Computed values

When an isolated sheet of BiSbTe₃ (+4.5% biaxial strain in its plane) is calculated with DFT (PBE), the strain energy per atom is 29.13 meV atom⁻¹ and the average in-plane stress σ_2D (+ tensile, − compressive) is 2.710 N/m. When MnNiF₄ [Cmmm, no. 65] (+2% biaxial strain in the (001) plane) is calculated with revPBE (remark: doubtful: it includes the strain energy of another functional's geometry), the strain energy per atom is -10.44 meV atom⁻¹. When Cd₄Se₃Te [P3m1, no. 156] (+3% uniaxial strain along [0001]) is calculated with DFT-LDA, the strain energy per atom is 5.048 meV atom⁻¹ and the applied uniaxial stress (σ > 0 for tension) is 1.912 GPa. When zinc-blende AlAs [F4̄3m, no. 216] (-3% biaxial strain in the (001) plane) is calculated with PET-OMat-S (machine-learned potential), the strain energy per atom is 15.19 meV atom⁻¹ and the mean biaxial stress (tension positive) is -3.532 GPa. When Na₂MoO₄ [Fd3̄m, no. 227] (+0.5% uniaxial strain along [001]) is calculated with PET-OMat-S (machine-learned potential), the strain energy per atom is 0.077 meV atom⁻¹ and the applied uniaxial stress (σ > 0 for tension) is 0.355 GPa. We ran GFN1-xTB (tight binding) on Sn₃Si₅ [C2/c, no. 15] (-3.6% uniaxial strain along [100]) and found that its strain energy per atom is 9.788 meV atom⁻¹ and its applied uniaxial stress (σ > 0 for tension) is -3.410 GPa. We ran PET-OMat-S (machine-learned potential) on Mn3FeSi4 [R3] (+3% shear strain between [1-100] and [11-20]) and found that its strain energy per atom is 4.162 meV atom⁻¹ and its shear stress τ is 3.941 GPa. We ran MACE-MPA-0 (machine-learned potential) on Ti₃PtSi₄ [Pm, no. 6] (-1.5% uniaxial strain along [001]) and found that its strain energy per atom is 0.668 meV atom⁻¹ and its applied uniaxial stress (σ > 0 for tension) is -0.983 GPa. We ran PET-MAD-S 1.6 (machine-learned potential) on InGaAsSb [R3m, no. 160] (+1.5% uniaxial strain along [11-20]) and found that its strain energy per atom is 1.513 meV atom⁻¹ and its applied uniaxial stress (σ > 0 for tension) is 1.129 GPa. We ran GFN1-xTB (tight binding) on Ti2NbVN4 [R3m] (+3% biaxial strain in the (10-10) plane) and found that its strain energy per atom is 15.63 meV atom⁻¹ and its mean biaxial stress (tension positive) is 9.190 GPa. We ran rigid-ion Morse (force field) on SnGeO₄ [P2₁/c, no. 14] (+1% biaxial strain in the (001) plane) and found that its strain energy per atom is 3.016 meV atom⁻¹ and its mean biaxial stress (tension positive) is 4.463 GPa. We ran HSE06 hybrid DFT on SnSi2Ge3 [I-4m2] (+2.4% shear strain between [100] and [001]) (remark: doubtful: it includes the strain energy of another functional's geometry) and found that its strain energy per atom is 2.573 meV atom⁻¹. When Li₃LaBi₂ [P3̄m1, no. 164] (+1% biaxial strain in the (0001) plane) is calculated with PBE+D3(BJ), the strain energy per atom is 1.401 meV atom⁻¹ and the mean biaxial stress (tension positive) is 0.939 GPa. We ran SevenNet-l3i5 (machine-learned potential) on Hf₃NbFe₈ [P3m1, no. 156] (+0.8% uniaxial strain along [0001]) and found that its strain energy per atom is 0.512 meV atom⁻¹ and its applied uniaxial stress (σ > 0 for tension) is 1.474 GPa. When SnGe₃ [R3m, no. 160] (-1% biaxial strain in the (11-20) plane) is calculated with PET-MAD-S 1.6 (machine-learned potential), the strain energy per atom is 1.572 meV atom⁻¹ and the mean biaxial stress (tension positive) is -1.007 GPa. We ran DFT (PBEsol) on Pb₂HfZrO₆ [R3m, no. 160] (+0.5% uniaxial strain along [11-20]) and found that its strain energy per atom is 0.176 meV atom⁻¹ and its applied uniaxial stress (σ > 0 for tension) is 0.926 GPa.